Simulation summary

PBE0-D3(BJ) run on the gas-phase reaction La(iBu)3 → La(iBu)2 + iBu finished: La-C bond length to the leaving ligand in the reactant = 2.474 Å, total Wiberg-Mayer bond order to the leaving ligand = 0.79, relaxed stretching force constant of the bond being broken = 119 N/m, total Bader charge of the departing ligand in the reactant complex = -0.60 e, D_e (frozen fragment geometries) = 314 kJ mol⁻¹